r²SCAN run on monoclinic GeSi5 (P2_1/m, no. 11), (010) slab, H-terminated 7.7 Å slab finished: γ (relative to bulk and molecular H2) = 0.167 J m-2
mBEEF run on V2S (P4/nmm), neutral S-on-V antisite (14-fold site), 24-atom cell finished: N(E) within ~0.4 eV of E_F = 0.688 states/eV per atom
TASK run on orthorhombic Cr3FeB2 (Fmm2, no. 42) (remark: doubtful) finished: N(E) within ~0.4 eV of E_F = 0.581 states/eV per atom, spin polarization P close to the Fermi level = -31.91 %, largest local spin magnetic moment μ_spin = 2.316 μB
LDA run on AuAg2InSn (Fmm2) (remark: doubtful: it includes the strain energy of another functional's geometry) finished: ΔH_mix relative to AuAg2In2 (I4mm) and AuAg2Sn2 (I4mm) = 20.17 meV atom⁻¹
PBEsol run on orthorhombic HfNb2Ge (Cmcm, no. 63), (001) slab, t_film = 6.1 Å finished: E_surf = 2.45 J m-2
PET-OMAD-S (machine-learned potential) run on rhombohedral ordered Ga0.2Al0.8P0.4As0.6 (R3m, no. 160) finished: V/N = 21.8 Å³/atom
r²SCAN run on Mg3CdZn2S6 (Cm), neutral Mg vacancy (site 2 of 3), 36-atom cell finished: total spin magnetic moment of the cell = 2 μB, largest local spin magnetic moment μ_spin = 0.293 μB
rev-vdW-DF2 run on hexagonal BaPdP (P-6m2, no. 187) (remark: doubtful) finished: N(E) within ~0.4 eV of E_F = 0.667 states/eV per atom